Simulation summary

compound  case  theory  remark  shortest bond length Pt-Pt [Å]  longest bond length Pt-Pt [Å]  bond length Pt-C (to the adsorbate) [Å]  bond length Pt-W (to the adsorbate) [Å]
bare Pt(111)  surface Pt atom (bonded to 9 Pt, and to C and W of the adsorbate; 0.1 Å above the adsorbate-free surface's top heavy atom) beside the adsorbed product of the step W(CO)6 → W(CO)5* + CO*, coverage 0.94 per nm²  r2SCAN+rVV10  the program warned about the relaxation's electronic state; the product may have lower forms  2.68  3.13  2.20  2.64